hexagonal CrRh3 [P-6m2, hexagonal] by HSE06 hybrid DFT → density of states within about 0.4 eV of the Fermi energy 0.713 states/eV per atom
hexagonal Mg15Co [P-6m2, hexagonal] by AM05 → density of states within about 0.4 eV of the Fermi energy 0.534 states/eV per atom, near-EF spin polarization -28.77 %, largest single-site spin moment (m_max) 1.102 μB
tetragonal Zr2MoSi2 [P4/mbm, tetragonal], neutral vacant Zr site, supercell size: 30 atoms by HSE06 hybrid DFT → density of states within about 0.4 eV of the Fermi energy 0.368 states/eV per atom
gamma titanium aluminide, Hf replacing Ti, 1 of 16 replaced by SOGGA → density of states within about 0.4 eV of the Fermi energy 0.892 states/eV per atom
Nb2Mo2CN3 [P2/m], O substituting for N (site 2 of 3), 1 in 12 by HSE06 hybrid DFT → density of states within about 0.4 eV of the Fermi energy 0.222 states/eV per atom
Pt3In [P63/mmc], neutral Pt vacancy, 24-atom cell by r2SCAN meta-GGA → density of states within about 0.4 eV of the Fermi energy 0.666 states/eV per atom
trigonal Ti2W5C3N4 [P3m1, trigonal], O replacing N (site 3 of 4), 8.33% O doping by r²SCAN+SOC → density of states within about 0.4 eV of the Fermi energy 0.356 states/eV per atom
NbPtGe [P-6m2], neutral Ge-on-Nb antisite, 36-atom cell by rev-vdW-DF2 → density of states within about 0.4 eV of the Fermi energy 0.617 states/eV per atom